HSE06 run on monoclinic Tl2La4Ag4Te9 in C2/m, #12 finished: computed bandgap energy = 1.52 eV
r2SCAN run on Ca2PtO4 in Pbca finished: net spin moment = 0.00 μB per atom
perturbation theory (r²SCAN) run on monoclinic CsInSb4 in C2, #5, temperature: 600, bands: hse06, carriers: electrons, doping: 19 finished: ion-clamped dielectric constant passed to AMSET = 10.3
AMSET without the carriers' screening of phonons (r²SCAN's bands fitted to HSE06's, with spin-orbit coupling) run on orthorhombic KInSiTe4 in I222, #23, temperature: 900, bands: hse06, carriers: electrons, doping: 19 finished: AMSET-calculated electron mobility μ_e at 900 K = 15 cm²/Vs, μ_e (AMSET, 900 K, second-best axis) = 15 cm²/Vs, POP share of the total electron scattering rate at 900 K (pure crystal) = 95 %, electron POP scattering rate at 900 K (undoped crystal) = 254.0 per ps, electron mobility at n = 10¹⁹ cm⁻³ and 900 K (AMSET) = 14 cm²/Vs, electrical conductivity at an electron concentration of 10¹⁹ cm⁻³ and 900 K (AMSET) = 23 S/cm
HSE06 run on rhombohedral bismuth magnesium titanate in R3, #146 finished: computed bandgap energy = 4.16 eV
HSE06 run on rhombohedral lithium metaniobate in R3, #146 finished: static relative permittivity = 61.9; vs expt.: LiNbO3 (R3c): static permittivity 28 (single crystal, along polar axis)
r2SCAN run on cubic RuBe4Si in F-43m, #216 finished: computed bandgap energy = 0.00 eV
r²SCAN+U, with PBEsol+U's ε∞ run on monoclinic FeTi4Ge2TaO16 in C2/m, #12 finished: static relative permittivity = 56.5
perturbation theory (r²SCAN) run on tetragonal Cu2MgSiTe4 in I-42m, #121, temperature: 600, bands: hse06, carriers: electrons, doping: 19 finished: ion-clamped dielectric constant passed to AMSET = 9.2
PBEsol run on TiBeGe in P63/mmc finished: shear elastic modulus = 100 GPa, Young's modulus (Y) = 241 GPa
r2SCAN run on CdZnAs4 in Pc finished: theoretical density = 5.22 g cm⁻³, energy relative to the most stable decomposition products = 19 meV/atom, cohesive energy of the solid = 2.50 eV per atom
r2SCAN run on Mn3Fe2As2S in I4/mmm finished: bulk modulus = 91 GPa
r2SCAN run on monoclinic Na2AuP in C2/c, #15 finished: BTE-calculated LTC along the a axis at 300 K using r2SCAN = 1.80 W/m·K, κ_L along b at 300 K (r2SCAN, phonon BTE) = 1.34 W/m·K, c-axis lattice thermal conductivity at 300 K from the Boltzmann transport equation with r2SCAN = 2.69 W/m·K, phonon mean-free-path at a normalised accumulated thermal conductivity of 0.5 at 300 K (Peierls–Boltzmann equation, r²SCAN) = 24.9 nm, directionally averaged lattice thermal conductivity κ_l at 300 K for a monoisotopic composition (Peierls–Boltzmann equation, r2SCAN) = 1.90 W/m·K, τ_4ph⁻¹/τ_tot⁻¹ for heat-carrying modes (r2SCAN-BTE, T = 300 K) = 11.0 %
r²SCAN+U run on CuMgF4 in C2/m finished: heat of formation = -2.86 eV per atom
r²SCAN, for the best-conducting or the mean polarisation run on rhombohedral K12WO6 in R-3, #148 finished: E_pl of the lowest plasmon mode (best-conducting or average polarization) = 2.26 eV
r2SCAN run on Ag2ScIrO4 in P-31m, temperature: 300, grain: 50 finished: c-axis lattice thermal conductivity at 300 K from the Boltzmann transport equation with r2SCAN = 9.16 W/m·K, fraction of bulk lattice thermal conductivity retained at a grain size of 50 nm at 300 K (r2SCAN) = 54 %